DFT results

PBEsol gives IrMoO5 (iridium molybdenum oxide) in Amm2 (+1.6% biaxial strain in the (001) plane) a calculated band gap of 0.00 eV.
LDA gives CdSn2GeO4 in Cm (at 4.5 GPa) a calculated band gap of 0.65 eV.